formula	symmetry	system	method	remark	result
PdAg2GaF6	P-1	(110) surface, 9.7 Å film	r2SCAN+SOC	doubtful: it includes the strain energy of another functional's geometry	surface energy per unit area 0.47 J/m2
Ge8SSe7	Cm	neutral interstitial copper, supercell size: 32 atoms, reference: pure elements	rVV10	-	formation energy 1.20 eV
CuPtSc (100) surface	I4mm	film thickness 8.4 Å	HSEsol	-	workfunction 3.89 eV
CoNiCuAl3	P4mm	(110) surface, 4.1 Å film	DFT (r2SCAN)	-	net magnetic moment μ 0.22 μB/atom
MoMn2Co	Fm-3m	neutral Co-on-Mn antisite, 32-atom cell	BEEF-vdW	doubtful	DOS within ~0.4 eV of E_F 0.700 states/eV per atom; spin polarization P close to the Fermi level -3.35 %; total spin magnetic moment of the cell 38.54 μB; highest spin moment of any atom 2.167 μB
MnK2Cl4Br2 (101) surface	I4/mmm	film thickness 22.6 Å	DFT (r2SCAN)	-	net magnetic moment μ 0.33 μB/atom
SnNiRhLaSb	P4/nmm	-	hybrid DFT (HSE06)	doubtful	DOS within ~0.2 eV of E_F 0.461 states/eV per atom
Ni3CoMo4Ge4	Pm	-	DFT (PBEsol)	-	average volume per atom 13.2 Å^3/atom
PbCuF4	C2/m	-	LDA+U	-	highest spin moment of any atom 0.730 μB
PdNiIn3	P-3m1	(11-20) surface, 6.7 Å film	DFT-LDA	doubtful: it includes the strain energy of another functional's geometry	surface energy per unit area 1.24 J/m2
GaPtSr	P6_3/mmc	cadmium atom occupying a gallium lattice site, 1 in every 8 substituted	r2SCAN-L	-	DOS within ~0.4 eV of E_F 0.558 states/eV per atom
PdYb	Pm-3m	neutral palladium vacancy, 32-atom simulation cell	DFT (PBEsol)	doubtful: the average over energy may be far from the value at the Fermi level itself, and can even change the other way	DOS within ~0.4 eV of E_F 8.586 states/eV per atom
V2WNb3C6	Pm	molybdenum atom occupying a niobium lattice site (site 3 of 3), 1 in every 6 substituted	DFT (r2SCAN)	-	DOS within ~0.4 eV of E_F 0.427 states/eV per atom
Zn5S3Te2	R3m	P substituting for S (site 3 of 3), 1 in 12	r2SCAN+D3(BJ)	doubtful	total spin magnetic moment of the cell 0.003 μB; highest spin moment of any atom 0.000 μB
NiCaSi2 (001) surface	Cmcm	film thickness 3.9 Å	mBEEF	-	workfunction 3.81 eV
ZrTiCSe	P-6m2	neutral Se vacancy (next to 6 Zr), 32-atom cell	DFT (r2SCAN)	-	DOS within ~0.4 eV of E_F 0.339 states/eV per atom
AgBa2SbO6	I4/m	-	TM	-	average volume per atom 14.5 Å^3/atom
W6Ti (11-20) surface	R-3	film thickness 11.8 Å	DFT (PBEsol)	-	surface energy per unit area 3.81 J/m2
tritin tetraoxide	Pbam	-	DFT (r2SCAN)	-	conduction-band effective mass 0.41 m0
Al3NiIr2Ti3	P-62m	neutral aluminum antisite on the titanium site, supercell size: 27 atoms, reference: pure elements	DFT (PBEsol)	-	formation energy 0.46 eV
CuBSSe (010) surface	Cc	film thickness 3.6 Å	DFT (r2SCAN)	-	E_vac − E_CBM 3.78 eV
TaNbN2	P321	neutral Ta-on-Nb antisite (6-fold site), 36-atom cell, from the pure elements	DFT (PBEsol)	-	formation energy -0.05 eV
K2AgVS4	Fddd	(010) surface, 9.6 Å film	hybrid DFT (HSE06)	-	E_vac − E_CBM 3.81 eV
HoOH (110) surface	F-43m	film thickness 3.7 Å	hybrid DFT (HSE06)	-	net magnetic moment μ 1.33 μB/atom
Ba4Ta2O9	P63/m	-	DFT (r2SCAN)	-	E_form -3.23 eV per atom
AgBaSbSe3 (010) surface	P2_1/m	film thickness 10.6 Å	DFT (r2SCAN)	-	surface energy per unit area 0.46 J/m2
Zn3Tl2Se6	R3	-	DFT (r2SCAN)	-	compression modulus 42 GPa
Pt4SSe4Te3	P1	Bi substituting for Se (site 4 of 4), 1 in 8	optPBE-vdW	doubtful: it includes the strain energy of another functional's geometry	energy of substitution 0.21 eV
Al2Cu2Ag (100) surface	P4/mbm	film thickness 10.7 Å	HISS	-	DOS within ~0.2 eV of E_F 0.141 states/eV per atom
Ga3NPAs	P3m1	neutral As interstitial, 36-atom cell, from the pure elements	optPBE-vdW	doubtful: it includes the strain energy of another functional's geometry	formation energy 1.04 eV
L12 Rh3V	-	zirconium atom occupying a vanadium lattice site, 1 in every 8 substituted	DFT (r2SCAN)	-	energy of substitution -1.21 eV
CrSi4P4	P1	-	PBEsol+DMFT	-	largest paramagnetic-state d-shell local moment at long times 2.052 μB; largest equal-time local magnetic moment of any d shell 2.617 μB